Calculated properties

the reaction Sc(CH3CH(CH2)CH3)Cp2* → Sc(CH3C(CH2)CH3)Cp2* + H* on Al/Sc-terminated Al3Sc(111) was studied in RPBE//rev-vdW-DF2 (remark: a pose with a barely broken bond is lower), where its activation energy from the adsorbed reactant equals 0.39 eV.
Within RPBE//rev-vdW-DF2, the reaction Ti(C6H6)* → Ti(cyclo[CCHCHCHCHCH])* + H* on Si-terminated C49-TiSi2(021) (axes a < c < b) is found to have an activation energy from the adsorbed reactant of 2.14 eV.
the reaction CH3C(O)O* → CH2C(O)O* + H* on Rh(111) was studied in r2SCAN+rVV10//rev-vdW-DF2 (remark: the same calculation in rev-vdW-DF2 missed its lab check; the slab's lower magnetic state isn't used), where its activation energy from the adsorbed reactant equals 0.94 eV.
the elementary step CH₃CHCH* + * → CH₃CCH* + H* on Ru(0001) was studied in r2SCAN+rVV10//rev-vdW-DF2 (remark: the same calculation in rev-vdW-DF2 missed its lab check), where its activation energy from the adsorbed reactant equals 0.41 eV.
Within r2SCAN+rVV10//rev-vdW-DF2, the reaction Ti(NH3)F4* → Ti(NH2)F4* + H* on N/Ti-terminated TiN(100) (remark: the same calculation in rev-vdW-DF2 missed its lab check) is found to have an activation energy from the adsorbed reactant of 1.49 eV.
the elementary step cyclo[CH(SiCl₂)CHCHCHCH]* → cyclo[CH(SiCl)CHCHCHCH]* + Cl* on ScSi(010) (Sc/Si termination, lattice parameters c < a < b) was studied in r2SCAN+rVV10//rev-vdW-DF2 (remark: the same calculation in rev-vdW-DF2 missed its lab check; the program warned about an electronic state; the saddle is mainly another motion than the bond's breaking; further bonds break past the saddle), where its activation energy from the adsorbed reactant equals 0.51 eV.
the elementary step Al(CH₃)₂Cl* + * → Al(CH₃)₂* + Cl* on Cu(111) was studied in rev-vdW-DF2 (remark: this method missed its lab check), where its activation energy from the adsorbed reactant equals 0.28 eV and its transition-state energy referenced to the vapour-phase reactant equals -0.74 eV.
SiBr₃Cl* → SiBr₂Cl* + Br* on the Si-terminated TaSi₂(10-12) surface was studied in RPBE//rev-vdW-DF2 (remark: the reactant is unbound in this method, so this means little), where its activation energy from the adsorbed reactant equals 0.58 eV.
Within RPBE//rev-vdW-DF2, the reaction SiH2CH3* → SiHCH3* + H* on Mo(110) is found to have an activation energy from the adsorbed reactant of 0.07 eV.
Within r2SCAN+rVV10//rev-vdW-DF2, SiF₂I₂(ads) → SiFI₂(ads) + F(ads) on hexagonal MoSi₂(10-11) (Si termination) (remark: the same calculation in rev-vdW-DF2 missed its lab check) is found to have an activation energy from the adsorbed reactant of 0.90 eV and a transition-state energy referenced to the vapour-phase reactant of 0.33 eV.
the elementary step CH₄* + * → CH₃* + H* on Ni(111) was studied in r2SCAN+rVV10//rev-vdW-DF2 (remark: the same calculation in rev-vdW-DF2 missed its lab check), where its activation energy from the adsorbed reactant equals 0.84 eV and its transition-state energy referenced to the vapour-phase reactant equals 0.68 eV.
HF* + * → F* + H* on Si-terminated NbSi₂(10-12), with * a surface site was studied in RPBE//rev-vdW-DF2, where its activation energy from the adsorbed reactant equals 0.34 eV and its transition-state energy referenced to the vapour-phase reactant equals 0.28 eV.
AlH₂(N(CH₃)₂)(ads) → AlH₂(ads) + N(CH₃)₂(ads) on RhAl(110) (Al/Rh-terminated) was studied in r2SCAN+rVV10//rev-vdW-DF2 (remark: the same calculation in rev-vdW-DF2 missed its lab check), where its activation energy from the adsorbed reactant equals 0.93 eV and its transition-state energy referenced to the vapour-phase reactant equals -2.76 eV.
Within rev-vdW-DF2, the reaction Mo((CH3)3CN)* → MoN* + CH3C(CH3)CH3* on Mo/N-terminated β-Mo2N(001) (remark: this method missed its lab check; the program warned about an electronic state; the barrier may be too low, as DFT didn't follow the whole path) is found to have an activation energy from the adsorbed reactant of 1.56 eV.
Within optB88-vdW//rev-vdW-DF2, the dissociation of adsorbed CH₃NH₂ into adsorbed CH₂NH₂ and H on the Ni/Si-terminated NiSi(111) surface (remark: the same calculation in rev-vdW-DF2 missed its lab check; a much lower path may exist) is found to have an activation energy from the adsorbed reactant of 1.71 eV and a transition-state energy referenced to the vapour-phase reactant of 0.26 eV.
Within optB88-vdW//rev-vdW-DF2, SiCl₂N(C(CH₃)(NCH₃))(CH₃)* → Me-amd* + SiCl₂* on Si-terminated IrSi(011) (b < a < c) (Me-amd: N,N'-dimethylacetamidinate) (remark: the same calculation in rev-vdW-DF2 missed its lab check) is found to have an activation energy from the adsorbed reactant of 0.77 eV.